Q: What does rev-vdW-DF2 give for Sn1 Te5 (Cmcm, no. 63)?
A: The electronic DOS in a window of about ±0.4 eV centered on the Fermi energy is 0.619 states/eV per atom.

Task: estimate the HISS result for La1 Pd4 Sn2 (I4/mcm, no. 140).
Answer: calculated electronic band gap 0.00 eV